First-principles data

[HSE06] monoclinic ZrO2 [P21/c, #14], Nb-on-Zr substitution (NbZr), charge 0, spin 1/2, about C1 symmetry, nucleus: Zr with 7 O at 2.04 to 2.28 Å, 3.32 Å from the atom with the most spin (remark: hardly checked against measurements for such a metal; the isotropic part is numerically unsure by about 3 MHz; the isotropic part lacks core polarization): isotropic ⁹¹Zr hyperfine coupling a = -4.01 MHz